DFT results

Calculations on a 2D sheet of PtZrHfS6 with r2SCAN+rVV10 yield a CBM depth below vacuum of 5.0 eV. With r2SCAN+rVV10, we obtain for a 2D sheet of CdI2-type hafnium(IV) sulfide (N = 3 layers) a CBM depth below vacuum of 5.2 eV. Calculations on the (11-20) surface of alpha-GeTe (R3m) (6.2 Å film) with PBEsol yield a CBM depth below vacuum of 4.4 eV. When GeTe (R3m) is measured, the electron affinity is 4.2 eV (2e+20 carriers per cm³, from Al-Al2O3-GeTe junction, tunnelling). Calculations on a (111)-oriented carbon surface (#227) (16.4 Å layer with hydrogen surface passivation) with PBE+D2 yield a CBM depth below vacuum of 0.8 eV. Calculations on a sheet of SnGeS4 with PBEsol yield a CBM depth below vacuum of 5.5 eV. With PBE+D3, we obtain for a (100)-oriented θ-aluminum(III) oxide surface (5.7-Å-thick slab) a CBM depth below vacuum of 2.7 eV. In experiments on Al2O3 (phase not stated), the electron affinity is 1.35 eV. Calculations on a (11-20)-oriented silver indium ditelluride surface (#160) (7.0-Å-thick slab) with PBE yield a CBM depth below vacuum of 4.5 eV. With r2SCAN, we obtain for the (11-20) surface of Ti2Pt2GeSi (R3m) (8.3 Å film) a CBM depth below vacuum of 4.2 eV. Calculations on a (010)-oriented In3P2As surface (#44) (12.6-Å-thick slab) with r2SCAN yield a CBM depth below vacuum of 4.1 eV. Calculations on the (010) surface of ZrO2 (Pca21) (15.3 Å film) with PBE yield a CBM depth below vacuum of 3.7 eV. When ZrO2 (phase not stated) is measured, the electron affinity is 2.5 eV. Calculations on a (11-20)-oriented Zn2MgO3 surface (#156) (4.9-Å-thick slab) with HSEsol yield a CBM depth below vacuum of 3.3 eV. Calculations on a (11-20)-oriented Al4GaP5 surface (#160) (5.8-Å-thick slab) with PBE yield a CBM depth below vacuum of 5.1 eV. With PBEsol, we obtain for the (11-20) surface of Cd2PI (P3m1) (10.9 Å film) a CBM depth below vacuum of 4.0 eV. Calculations on a (110)-oriented PtTiSi surface (#216) (10.4-Å-thick slab) with HSEsol (remark: doubtful: the step to a band edge, which was taken from another method's bands, may not hold here) yield a CBM depth below vacuum of 4.0 eV. With PBEsol+D3, we obtain for a 2D sheet of Mg2H2O3 (#164) (N = 2 layers) a CBM depth below vacuum of 0.9 eV. Calculations on a (11-20)-oriented CdPbSeTe surface (#160) (8.5-Å-thick slab) with MS2 yield a CBM depth below vacuum of 3.8 eV. Calculations on a 2D sheet of Bi2Te2Se (#166) (N = 3 layers) with HSE06 yield a CBM depth below vacuum of 4.6 eV. With r2SCAN, we obtain for a (001)-oriented B1 magnesium telluride surface (14.9-Å-thick slab) a CBM depth below vacuum of 4.2 eV. Calculations on a (11-20)-oriented SnPbSTe surface (#160) (4.4-Å-thick slab) with PBE yield a CBM depth below vacuum of 3.4 eV. Calculations on a 2D sheet of BiSbTe3 (#160) (1L nanosheet) with HSE06@PBE (remark: doubtful) yield a CBM depth below vacuum of 4.1 eV. With LDA, we obtain for a (010)-oriented AlB3N2P2 surface (#8) (7.6-Å-thick slab) a CBM depth below vacuum of 4.3 eV. Calculations on a (11-20)-oriented indium mononitride surface (3.5-Å-thick slab) with PBE+D4 yield a CBM depth below vacuum of 4.4 eV. When InN (P63mc) is measured, the electron affinity is 5.8 eV (approximate). With PBE, we obtain for the (11-20) surface of MgZnO2 (R-3m) (7.6 Å film) a CBM depth below vacuum of 3.9 eV. Calculations on a sheet of SnGeSe2 (Pmc21) (3 layers) with r2SCAN+rVV10 (remark: doubtful) yield a CBM depth below vacuum of 4.3 eV.